Formula & Space group & Theory & Result \\
\hline
intermetallic Sr$_2$Ag$_4$Zn$_3$ & No. 69 & DFT-r2SCAN & field gradient Vzz (Sr) 2.95 ×10²¹ V/m²; field gradient's asymmetry (Sr) 0.46; quadrupole coupling size (Sr) 21.7 MHz; highest NQR line (Sr) 3.56 MHz; field gradient Vzz (Ag) 6.36 ×10²¹ V/m²; field gradient's asymmetry (Ag) 0.90 \\
Ca$_2$Zn$_4$SnGe$_3$ (calcium zinc tin germanide) & No. 115 & DFT-r2SCAN & field gradient Vzz (Ca) 1.11 ×10²¹ V/m²; field gradient's asymmetry (Ca) 0.10; quadrupole coupling size (Ca) 1.09 MHz; highest NQR line (Ca) 0.234 MHz; field gradient Vzz (Sn) -14.7 ×10²¹ V/m²; field gradient's asymmetry (Sn) 0.00 \\
intermetallic Sc$_8$RhCu$_2$ & No. 12 & DFT-r2SCAN & field gradient Vzz (Rh) -5.25 ×10²¹ V/m²; field gradient's asymmetry (Rh) 0.79; field gradient Vzz (Cu) -4.01 ×10²¹ V/m²; field gradient's asymmetry (Cu) 0.51; quadrupole coupling size (Cu) 21.3 MHz; highest NQR line (Cu) 11.1 MHz \\
BaGdSi$_4$N$_7$ & No. 186 & DFT-r2SCAN & field gradient Vzz (Ba) -0.07 ×10²¹ V/m²; field gradient's asymmetry (Ba) 0.00; quadrupole coupling size (Ba) 0.401 MHz; highest NQR line (Ba) 0.201 MHz; field gradient Vzz (Gd) -3.46 ×10²¹ V/m²; field gradient's asymmetry (Gd) 0.00 \\